Simulation summary

compound & symmetry & functional & result \\
\hline
Sr$_5$(O$_2$)(PO$_4$)$_3$ & P6$_3$/m, no. 176 & r²SCAN & O–O nearest-neighbor distance 1.32 angstrom; shortest P–O distance 1.54 angstrom; shortest Sr–O distance 2.47 angstrom \\
SmPtGa & Pnma & r²SCAN & shortest Pt–Ga distance 2.61 angstrom; shortest Sm–Pt distance 2.94 angstrom \\
Ag3Au2Zn8 & R-3m & r²SCAN & shortest Au–Zn distance 2.48 angstrom; Zn–Zn nearest-neighbor distance 2.48 angstrom; shortest Ag–Zn distance 2.64 angstrom; shortest Ag–Au distance 2.99 angstrom \\
TiTcPtGa & F-43m & r²SCAN & shortest Tc–Ga distance 2.66 angstrom; shortest Ti–Pt distance 2.66 angstrom; shortest Ti–Tc distance 2.66 angstrom \\
MnCoNiGe & F$\bar{4}$3m, no. 216 & r²SCAN & shortest Co–Ge distance 2.50 angstrom; shortest Mn–Co distance 2.50 angstrom; shortest Mn–Ni distance 2.50 angstrom \\
Mg$_8$Pd$_2$Pt & C2/m, no. 12 & r²SCAN & shortest Mg–Pt distance 2.68 angstrom; shortest Mg–Pd distance 2.69 angstrom \\
Ti$_2$NbC$_3$ & Pnma, no. 62 & r²SCAN & shortest Ti–C distance 2.15 angstrom; shortest Nb–C distance 2.18 angstrom \\
SrSn$_4$(PO$_4$)$_6$ & R$\bar{3}$, no. 148 & r²SCAN & shortest P–O distance 1.52 angstrom; shortest Sn–O distance 2.00 angstrom; shortest Sr–O distance 2.58 angstrom \\
Ba4YRe2O12 & R-3m & r²SCAN & shortest Re–O distance 1.83 angstrom; shortest Y–O distance 2.22 angstrom; shortest Ba–O distance 2.81 angstrom \\
CaNi$_2$Zn$_3$ & P6/mmm, no. 191 & r²SCAN & shortest Ni–Zn distance 2.46 angstrom; shortest Ca–Ni distance 2.80 angstrom \\
CuAu$_3$In & Pmmn, no. 59 & r²SCAN & shortest Cu–Au distance 2.60 angstrom; shortest Au–In distance 2.79 angstrom \\
Ti8C5O3 & R-3m & r²SCAN & shortest Ti–C distance 2.09 angstrom; shortest Ti–O distance 2.20 angstrom \\
Mn$_{11}$Ta$_4$O$_{21}$ & P$\bar{3}$c1, no. 165 & r²SCAN+U & shortest Ta–O distance 1.90 angstrom; shortest Mn–O distance 2.06 angstrom \\
Sr$_2$Cu$_2$NpS$_5$ & C2/m, no. 12 & r²SCAN & shortest Cu–S distance 2.30 angstrom; shortest Np–S distance 2.67 angstrom; shortest Sr–S distance 2.96 angstrom \\
HfTiN & Pmn2$_1$, no. 31 & r²SCAN & shortest Ti–N distance 2.09 angstrom; shortest Hf–N distance 2.22 angstrom \\
Ca$_3$Al$_2$(SeO$_3$)$_6$ & R$\bar{3}$c, no. 167 & r²SCAN & shortest Se–O distance 1.66 angstrom; shortest Al–O distance 1.90 angstrom; shortest Ca–O distance 2.44 angstrom \\